Task: estimate the r2SCAN result for PdAu3In3Sn3 (space group P3m1).
Answer: lattice constant a 4.458 Å, lattice constant c 13.33 Å, density 10.12 g/cm³, mean distance to the nearest neighbour 2.780 Å and shortest distance between two atoms 2.719 Å

Task: estimate the r2SCAN result for CdMg2Se2Te (space group Cm).
Answer: lattice constant a 7.525 Å, lattice constant b 13.13 Å and lattice constant c 7.085 Å

Task: estimate the PBEsol result for NiPd2Pt2Fe5 (space group P4mm).
Answer: lattice constant a 2.648 Å, lattice constant c 18.30 Å, density 12.17 g/cm³, mean distance to the nearest neighbour 2.598 Å and shortest distance between two atoms 2.483 Å

Task: estimate the r2SCAN result for Cd substituting for In (6-fold site) in In3Bi3S8 (space group R-3m) (1 in 6).
Answer: lattice constant a 8.044 Å, lattice constant c 19.95 Å, mean distance from the doped site to its 6 nearest neighbours 2.767 Å and change in volume per atom -0.854 %